A Ga atom (neighbours O at 1.79, 1.82, 1.89 and 1.90 Å; nearest metal Ga at 2.89 Å; 4.61 Å from the defect) at an O vacancy with two H 2.3 and 2.4 Å away (charge +1; as H2; the missing O was bonded to 3 Ga; the metals nearest to the vacant site are Ga at 1.7 Å, Ga at 2.6 Å, Ga at 2.8 Å, Ga at 2.9 Å and Ga at 3.4 Å) in amorphous Ga-Zn oxide (Ga:Zn = 5:1) was studied in LAK on r2SCAN geometries (remark: a learned potential made the glass; this form is never the stable one in HSE06), where its local s spin magnetization inside the PAW sphere equals 0.001 electrons, its p spin population ρp inside the atom's PAW sphere equals 0.001 electrons and its l = 2 spin population in the atom's PAW augmentation sphere equals 0.000 electrons. Within transition-state theory with Eckart tunneling on ωB97M-V//ωB97X-D3(BJ), the gas-phase ligand-exchange reaction ReCl5 + SiH3N(CH3)2 → Re(N(CH3)2)Cl4 + SiH3Cl (remark: not checked against measurements; overstated, as the saddle lies below the reactants; strong spin-orbit coupling is left out) is found to have a log10 k at 100 °C (high-pressure limit, k in cm³ molecule⁻¹ s⁻¹) of -15.1, a log10 k at 200 °C (high-pressure limit, k in cm³ molecule⁻¹ s⁻¹) of -15.3, a log10 k at 300 °C (high-pressure limit, k in cm³ molecule⁻¹ s⁻¹) of -15.4 and a log10 k at 400 °C (high-pressure limit, k in cm³ molecule⁻¹ s⁻¹) of -15.5. Within r2SCAN-D4//ωB97X-D3(BJ), the gas-phase ion-pair formation e⁻ + SiCl3(NMe2) → SiCl3⁻ + NMe2⁺ (rearranged) + e⁻ (remark: not checked against measurements) is found to have a 0 K thermochemical limit for the reaction of 7.07 eV. the decomposition of adsorbed SiI3N(C(CH3)(NCH3))(CH3) to adsorbed SiI2N(C(CH3)(NCH3))(CH3) and adsorbed I over the Co/Si-terminated (110) surface of CoSi2 was studied in rev-vdW-DF2 (remark: this method missed its lab check; a lower, chelated state may have been missed; the saddle has no imaginary mode on a rigid slab; DFT didn't follow the whole path), where its energy barrier for the surface reaction from the adsorbed initial state equals 0.01 eV. A C atom (in C3H9Si; bonded to 3 H and Si; one of 3 alike) of reacted SiMe3Cl (split into C3H9Si (on O) and Cl (on Al)) on pristine (1-102) facet of α-phase Al2O3 (adsorbed at a surface density of 0.82 × 10¹⁴ per cm²) was studied in r2SCAN+rVV10 (remark: other products may be lower), where its shortest C-H bond distance equals 1.09 Å, its longest C-H bond distance equals 1.10 Å, its bond length d(C-Si) equals 1.87 Å and its Δz above the uppermost heavy atom of the adsorbate-free surface equals 2.5 Å. Within DFT (PBEsol), the band of the Al-O stretch of O bonded to Al and two Hf (mixed with the skeletal bend at Hf bonded to C and six O; one mode per cell) at the reacting site after the step O-H* + AlMe3 → O-AlMe2* + CH4 on hydroxylated m-HfO2(-111) with 2.3 terminal and 2.3 bridging OH groups per nm² (simulation cell of 1.3 nm²) (remark: the product may have lower forms) is found to have an average length of the bonds undergoing the stretching vibration of 1.778 Å. Within r2SCAN on r2SCAN+rVV10 geometries, the reaction Si-O + NH3 → Si-NH2 + H-O of one molecule with one Si-O bond in a-SiO2 with a low mass density (local geometry of one site selected for a low transition state: Si–O 1.63 Å, Si–O–Si 125°, 4 O nearest neighbours at the attacked Si, 2 Si at the leaving O) (remark: barely checked against measurements; the glass is a bond-switching model; probably about 0.2 eV too low, to judge by coupled cluster on molecules) is found to have a ΔE‡ (relative to the separated gas molecule and glass) of 0.83 eV and an activation energy relative to the molecule's lowest-energy state next to the bond of 1.48 eV. An O atom (bonded to 1 In and 2 Ga; 3.34 Å from the defect) at an O vacancy holding one H (charge -1; as H on metal; the missing O was bonded to 2 In and 2 Ga; nearest metals In at 1.6 Å, In at 2.1 Å, Ga at 2.2 Å, Ga at 2.3 Å and Zn at 3.4 Å) in amorphous InGaZnO_x (In/Ga/Zn molar ratio 2/3/1) was studied in DFT (r2SCAN) (remark: such values missed their lab check; a learned potential made the glass; metals trap two of the electrons, and in HSE06 such forms are almost never as stable as charge +1), where its nuclear quadrupole coupling constant C_Q of ¹⁷O equals 3.62 MHz and its EFG tensor asymmetry equals 0.41. The B_Si–Al_Si center in beta-trisilicon tetranitride (P6_3/m, no. 176) (minimum-energy configuration at every charge state) was studied in DD-r2SCAN (remark: the pair may not be bound; not checked against measurements), where its double acceptor level (-1/-2) above Ev equals 2.36 eV, its pressure dependence of the (-1/-2) level above EV, d(ET − EV)/dP equals 1 meV/GPa and its pressure derivative of the (-1/-2) level depth below the conduction-band minimum equals 13 meV/GPa. H interstitial near the m-ZrO2(001)/a-SiO2 interface (0.4 Å inside a-SiO2 from interface 1, coordinated by 1 O (q = +1) or 2 Zr (q = -1)) was studied in hybrid DFT (HSE06) (remark: one site in one model; its depth differs with its charge; this method missed its lab check), where its +1/-1 transition energy with respect to the valence-band top of monoclinic ZrO2 equals 4.25 eV, its EC(m-ZrO2) − E(+1/-1) equals 0.96 eV, its defect level (+1/-1) above EV of a-SiO2 equals 4.78 eV and its depth of the (+1/-1) defect level below the conduction band edge of amorphous SiO2 equals 2.69 eV. Within transition-state theory with Eckart tunneling on ωB97M-V//ωB97X-D3(BJ), the gas-phase ligand exchange VCl4 + SiH(CH3)3 → VHCl3 + SiCl(CH3)3 (remark: not checked against measurements) is found to have a log10 k at 100 °C (high-pressure limit, k in cm³ molecule⁻¹ s⁻¹) of -25.1, a log10 k at 200 °C (high-pressure limit, k in cm³ molecule⁻¹ s⁻¹) of -22.9, a log10 k at 300 °C (high-pressure limit, k in cm³ molecule⁻¹ s⁻¹) of -21.4 and a log10 k at 400 °C (high-pressure limit, k in cm³ molecule⁻¹ s⁻¹) of -20.3. Within PBEsol ΔSCF on HSE06 geometries, an O atom (bonded to 3 Ga at 1.96 to 2.02 Å and 1 In at 2.24 Å; 3.0 Å from the defect's centre; 6.3 Å into the amorphous InGa3Zn2O8 from the other interface) at interstitial O (charge -2; 6.5 Å into the amorphous InGa3Zn2O8 from the interface) in a stack of amorphous Al2O3 on amorphous InGa3Zn2O8 (remark: atoms' shifts narrowly missed their lab check; one small model of the interface; includes a wider rearrangement of the stack; atoms move off their sites) is found to have a ΔBE(O 1s) vs. the interior mean of defect-free amorphous InGa3Zn2O8 of -0.99 eV, an O 1s binding energy shift due to initial-state effects, relative to the line averaged over the interior of the amorphous InGa3Zn2O8 before the defect is introduced of -0.98 eV and an O 1s CLS, screening part (ref. mean line inside defect-free a-InGa3Zn2O8) of -0.01 eV. Within LDA + Landauer transport, Co in fcc Ir (at the Σ3 (111)[1-10] coherent twin STGB) (occupying Ir lattice sites, 5.21 solutes per nm²) (remark: the same calculation in r2SCAN missed its lab check on pure metals' clean boundaries; what a magnetic solute adds depends strongly on the functional; may not be converged) is found to have a change in specific resistance relative to the clean grain boundary of 0.124 fΩ m², a specific resistance of 0.220 fΩ m², an average reflection probability R of 29.7 % and a ballistic Landauer conductance per unit area of 1.351 ×10¹⁵ S/m². Within DFT (r2SCAN), a Zn atom (neighbours O at 1.87, 1.87 and 1.90 Å; nearest metal Zn at 2.74 Å; 3.6 Å from the defect) at interstitial H (charge +1; as a hydroxyl; nearest metals Zn at 2.4 Å, Zn at 2.5 Å, In at 2.6 Å, In at 2.9 Å and Zn at 2.9 Å) in amorphous oxide of In and Zn in the atomic ratio 1:3 (remark: such values missed their lab check; a learned potential made the glass; includes a lasting rearrangement of the glass) is found to have an electric quadrupole interaction constant C_Q(⁶⁷Zn) of 56.5 MHz and an EFG tensor asymmetry of 0.19. Within ωB97M-V/C-PCM//B3LYP-D4, the aqueous reaction HF + Si(OH)3(SiF3) → SiHF3 + SiF(OH)3 (undissociated molecules at 1 mol/L in pure water, no explicit solvent) (remark: checked against only a few measurements) is found to have a free-energy change ΔG from reactants to products at 25 °C of -173.6 kJ/mol. Within DFT (r2SCAN), an O atom (bonded to 4 In; 2.80 Å from the defect) at an O vacancy (charge +2; the missing O was bonded to 3 In and 1 Ga; nearest metals In at 2.0 Å, In at 2.0 Å, Ga at 2.2 Å, In at 2.6 Å and Ga at 3.7 Å) in amorphous oxide of In and Ga in the atomic ratio 3:1 (remark: such values missed their lab check; a learned potential made the glass) is found to have a nuclear quadrupole coupling constant C_Q of ¹⁷O of 6.59 MHz and an EFG tensor asymmetry of 0.27. Within PBEsol on r2SCAN+rVV10 geometries, an anatase-type TiO2–GeO2 superlattice with (001) stacking (alternating 5 and 1 cation layers, stress-free, space group I-4m2, axes of the ideal anatase cell with a ≤ b) (remark: not checked against measurements) is found to have an average oxygen Born charge along a of -3.03 e, a mean Born charge of oxygen in the b direction of -3.03 e and a mean Born effective charge Z*cc of O of -2.67 e. Within collision-limit rate theory on ωB97M-V//ωB97X-D3(BJ), the protolytic elimination of HCl from MoH(O)2Cl + H2 to form MoH2(O)2 in the gas phase (remark: this method missed its lab check on rates; no saddle was found, and the real rate may be far lower) is found to have an upper limit to log₁₀ k at 100 °C (high-pressure limit, k in cm³ molecule⁻¹ s⁻¹) of -27.3, an upper limit to log₁₀ k at 200 °C (high-pressure limit, k in cm³ molecule⁻¹ s⁻¹) of -23.3, an upper limit to log₁₀ k at 300 °C (high-pressure limit, k in cm³ molecule⁻¹ s⁻¹) of -20.7 and an upper limit to log₁₀ k at 400 °C (high-pressure limit, k in cm³ molecule⁻¹ s⁻¹) of -18.9. A Ga atom (bonded to 4 O; 3.15 Å from the defect) at an O vacancy holding two H (charge +2; as one H on metal and a hydroxyl; the missing O was bonded to 3 Ga; nearest metals Ga at 1.8 Å, Ga at 2.1 Å, Ga at 2.1 Å, Ga at 3.1 Å and Ga at 3.6 Å) in amorphous oxide of In and Ga in the atomic ratio 1:5 was studied in DFT (r2SCAN) (remark: not checked against measurements; a learned potential made the glass; without the cell's charged background, about 0.2 eV higher per unit of positive charge; with the core hole its sign may differ), where its ΔEB(Ga 1s, initial state) with respect to the pristine-film Ga average equals 0.31 eV and its Ga 1s binding energy shift without final-state effects, relative to the same atom in the absence of the defect equals -0.04 eV. Within r2SCAN+rVV10, a C atom (in C6H5CoO; bonded to O and Co, and to 2 Cu of the surface) of the adsorbed product of the step CoCp(CO)2 → Co(C5H5)(CO)* + CO* on bare Cu(110) (coverage 0.93 per nm²) (remark: the product may have lower forms) is found to have a bond length d(C-O) of 1.18 Å, a bond length d(C-Co) of 1.76 Å, a smallest r(C–Cu) to a substrate atom of 2.08 Å, a d_max(C–Cu_surf) of 2.09 Å and a Δz above the uppermost heavy atom of the adsorbate-free surface of 1.7 Å. Within DFT (r2SCAN), a Ga atom (with a share of the trapped electrons; neighbours O at 1.86, 1.86 and 1.88 Å; nearest metal Ga at 2.39 Å; 2.31 Å from the defect) at interstitial H (charge -1; as a hydroxyl; nearest metals Ga at 2.3 Å, Ga at 2.5 Å, Ga at 2.6 Å, Zn at 2.6 Å and In at 2.6 Å) in amorphous InGaZnO_x (In/Ga/Zn molar ratio 2/1/2) (remark: such values missed their lab check; a learned potential made the glass; metals trap two of the electrons, and in HSE06 such forms are almost never as stable as charge +1; includes a lasting rearrangement of the glass) is found to have a C_Q(⁷¹Ga) of -19.7 MHz and an EFG tensor asymmetry of 0.12. Within DFT (r2SCAN), GaSb (F-43m) with P on 3.12% of the Sb sites (5.5×10²⁰ cm⁻³) (periodic array of neutral dopants, at the undoped r2SCAN+rVV10 lattice, no spin-orbit coupling) (remark: not checked against measurements) is found to have a VBM energy of the doped crystal relative to the pristine VBM, after alignment at the host cores of -0.028 eV, a retained spectral weight at the valence band maximum (VBM) of 98 %, a P share of the VB edge of 1.2 %, a host-core-aligned shift of the conduction band minimum (CBM) with doping of -0.082 eV, a retained spectral weight at the conduction band minimum (CBM) of 98 % and a proportion of the CBM wavefunction residing on P of 3.1 %. Within r2SCAN-D4//ωB97X-D3(BJ), the product complex of the gas-phase ligand exchange Sc(N(CH3)2)3 + AlCl3 → Sc(N(CH3)2)2Cl + Al(N(CH3)2)Cl2 (singlet) (remark: not checked against measurements) is found to have an enthalpy at 298 K with respect to the infinitely separated reactants of -343.8 kJ/mol. Within r2SCAN ΔSCF on r2SCAN+rVV10 geometries, a surface O atom (bonded to 3 Ru, and to Hf of the adsorbate; 0.1 Å above the adsorbate-free surface's top heavy atom) beside intact adsorbed Hf(NEtMe)4 on Ru(0001), with a quarter layer of O in hcp hollows (2×2) (coverage 0.57 per nm²) (remark: its lab check passed, but had no case like this) is found to have a binding energy of the O 1s photoemission line (zero at the Fermi level, calibrated using one measured line) of 530.75 eV.